Task: estimate the r2SCAN+rVV10 result for a surface Mo atom (bonded to 2 O and 10 Mo, and to S of the adsorbate; 1.1 Å below the adsorbate-free surface's top heavy atom) beside reacted H2S (split into SH (on Mo) and H (on Mo)) on Mo(110), with half a layer of O in threefold hollows (2×1) (coverage 0.89 per nm²) (remark: other products may be lower).
Answer: d_min(Mo–O) 2.05 Å, Mo-O bond length (max) 2.06 Å, shortest Mo-Mo bond distance 2.67 Å, max. Mo-Mo bond distance 3.17 Å and Mo–S(ads) bond length 2.73 Å

Q: What does r2SCAN+rVV10 give for a Mo atom (in ClMoO2; bonded to 2 O and Cl, and to 2 N and Ga of the surface) of the adsorbed product of the step MoO2Cl2 → MoO2Cl* + Cl* on pristine GaN(10-10) (coverage 1.01 per nm²) (remark: the product may have lower forms)?
A: The d_min(Mo–O) is 1.66 Å, the Mo-O bond length (max) is 1.78 Å, the molybdenum–chlorine bond length is 2.53 Å, the d_min(Mo_ads–N_surf) is 1.97 Å, the longest Mo–N bond length to the surface is 2.31 Å and the interatomic distance of the Mo-Ga bond (adsorbate to substrate) is 2.62 Å.

Q: What does r2SCAN+rVV10 give for a Mo atom (in ClMoO2; bonded to 2 O and Cl, and to W of the surface) of the adsorbed product of the step MoO2Cl2 → MoO2Cl* + Cl* on W(110) (clean surface) (coverage 0.88 per nm²) (remark: the product may have lower forms)?
A: The d_min(Mo–O) is 1.88 Å, the Mo-O bond length (max) is 1.95 Å, the molybdenum–chlorine bond length is 2.29 Å, the interatomic distance of the Mo-W bond (adsorbate to substrate) is 2.47 Å and the vertical distance above the highest heavy atom of the adsorbate-free surface is 2.1 Å.

Q: What does r2SCAN+rVV10 give for a Mo atom (in ClMoO2; bonded to 2 O and Cl, and to Cu of the surface) of the adsorbed product of the step MoO2Cl2 → MoO2Cl* + Cl* on Cu(111) (clean surface) (coverage 1.14 per nm²) (remark: the product may have lower forms)?
A: The d_min(Mo–O) is 1.73 Å, the Mo-O bond length (max) is 1.74 Å, the molybdenum–chlorine bond length is 2.26 Å, the interatomic distance of the Mo-Cu bond (adsorbate to substrate) is 2.46 Å and the vertical distance above the highest heavy atom of the adsorbate-free surface is 2.2 Å.

Q: What does r2SCAN+rVV10 give for a Mo atom (in ClMoO2; bonded to 2 O and Cl, and to O of the surface) of the adsorbed product of the step MoO2Cl2 → MoO2Cl* + Cl* on Ru(0001)-(2×2) with 0.25 ML of O in hcp sites (coverage 0.99 per nm²) (remark: the product may have lower forms)?
A: The d_min(Mo–O) is 1.69 Å, the Mo-O bond length (max) is 1.77 Å, the molybdenum–chlorine bond length is 2.38 Å, the interatomic distance of the Mo-O bond (adsorbate to substrate) is 1.92 Å and the vertical distance above the highest heavy atom of the adsorbate-free surface is 1.3 Å.

Task: estimate the r2SCAN+rVV10 result for a Mo atom (in HMoO3; bonded to 3 O, and to O of the surface) of the adsorbed product of the step O-MoO2Cl* + H2O → O-MoO2(OH)* + HCl (earlier: MoO2Cl2 binds at O-H and loses Cl as HCl) on amorphous InGaZnO4 with 6.9 OH per nm² (coverage 0.86 per nm²) (remark: one small patch, and a learned potential made the glass; the surface is metastable, as it has a lower form; the product may have lower forms).
Answer: d_min(Mo–O) 1.70 Å, Mo-O bond length (max) 1.83 Å, interatomic distance of the Mo-O bond (adsorbate to substrate) 1.83 Å and vertical distance above the highest heavy atom of the adsorbate-free surface 0.0 Å

Task: estimate the r2SCAN+rVV10 result for a Mo atom (in ClH3MoO3; bonded to 3 O and Cl, and to 2 O of the surface) of the adsorbed product of the step O-MoCl2(OH)2* + H2O → O-MoCl(OH)3* + HCl (earlier: MoCl5 binds at O-H and loses Cl as HCl, then H2O replaces the grafted group's Cl with OH, releasing HCl (twice)) on α-cristobalite SiO2(101) slab with single (Q3) silanols at a coverage of 4.9 nm⁻² (coverage 0.61 per nm²) (remark: the product may have lower forms).
Answer: d_min(Mo–O) 1.81 Å, Mo-O bond length (max) 1.94 Å, molybdenum–chlorine bond length 2.37 Å, d_min(Mo_ads–O_surf) 1.96 Å, longest Mo–O bond length to the surface 2.47 Å and vertical distance above the highest heavy atom of the adsorbate-free surface 1.2 Å

Task: estimate the r2SCAN+rVV10 result for a Mo atom (bonded to 2 O and 2 Cl, and to 2 O of the surface) of intact adsorbed MoO2Cl2 on bare monoclinic ZrO2(-111) (coverage 0.75 per nm²) (remark: at best metastable, as a reacted form is lower).
Answer: d_min(Mo–O) 1.67 Å, Mo-O bond length (max) 1.77 Å, d_min(Mo–Cl) 2.48 Å, Mo-Cl bond length (max) 2.54 Å, d_min(Mo_ads–O_surf) 1.86 Å and longest Mo–O bond length to the surface 2.41 Å